Compound	Case	Method	Remark	q_Bader of the reacting Ta atom at the transition state [e]	q_Bader of the reacting S atom at the transition state [e]	q_Bader of the reacting O atom at the transition state [e]	q_Bader of the reacting H atom at the transition state [e]
amorphous Ta2O5 with 4.7 OH per nm²	reaction C4H9S* + H2O → BuSH + OH* at a full inhibitor layer of butanethiol (bound by BuSH + OH* → C4H9S* + H2O; 3.1 per nm²), 1.27 nm² cell	r2SCAN+rVV10	one patch of a glass that a learned potential made; the slab has a lower form	2.95	-0.46	-1.22	0.42